Calculated properties

GeHfO3 (R3m) by GGA-PBEsol → elastic Debye temperature θ_D 362.4 K
K2TeCl4I2 (I4/m) by r²SCAN → elastic Debye temperature θ_D 127.6 K
Pb2Sn3O8 (C2/m) by r²SCAN → elastic Debye temperature θ_D 280.2 K
Al3B3Sb4As2 (P3m1) by HSE06 → elastic Debye temperature θ_D 377.3 K